Crystal, Theory, Remark, Thermochemical threshold energy at 0 K [eV]
the gas-phase dissociative electron attachment e⁻ + SiH(NMe2) → Si(NMe2)⁻ + H, CCSD(T)//ωB97X-D3(BJ), not checked against measurements; a ground state's spin is unsure, 3.08
gas-phase ion-pair dissociation e⁻ + TeBr4 → TeBr3⁺ + Br⁻ + e⁻, r²SCAN-D4//ωB97X-D3(BJ), not checked against measurements, 6.22
the gas-phase dissociative ionization e⁻ + In(O2CH) → In + O2CH⁺ (rearranged) + 2 e⁻, r²SCAN-D4//ωB97X-D3(BJ), not checked against measurements, 12.05
gas-phase dissociative electron attachment e⁻ + RhCp(CO)(SMe2) → Rh(CO)(SMe2) + Cp⁻, r²SCAN-D4//ωB97X-D3(BJ), not checked against measurements, 1.75
the gas-phase dissociative ionization e⁻ + WO2H2 → W(O)H2 + O⁺ + 2 e⁻, CCSD(T)//ωB97X-D3(BJ), not checked against measurements; a large triples correction, 21.03
the gas-phase dissociative electron attachment e⁻ + SeOF → SeF + O⁻, ωB97M-V//ωB97X-D3(BJ), not checked against measurements, 2.79
gas-phase dissociative ionization e⁻ + SnH2(OMe2) → SnH(OMe2) + H⁺ + 2 e⁻, B2GP-PLYP-D3(BJ)//ωB97X-D3(BJ), not checked against measurements, 16.24
gas-phase dipolar dissociation e⁻ + Ge(SiH3)4 → Ge(SiH3)3⁻ + SiH3⁺ + e⁻, ωB97M-V//ωB97X-D3(BJ), not checked against measurements, 8.40